First-principles data

With r²SCAN+rVV10, we obtain for a surface Ga atom (bonded to 3 O, and to N of the adsorbate; 1.9 Å below the adsorbate-free surface's top heavy atom) beside reacted Ti(NMe2)4 (split into C6H18N3Ti (on O and Zn) and C2H6N (on Ga)) on bare a-InGaZnO4 (areal coverage of 0.86 per square nanometer) (remark: one small patch, and a learned potential made the glass; other products may be lower) a distance from Ga to its nearest bonded O neighbour of 1.82 Å, a distance from Ga to its farthest bonded O neighbor of 1.88 Å and a Ga–N(ads) bond length of 1.84 Å.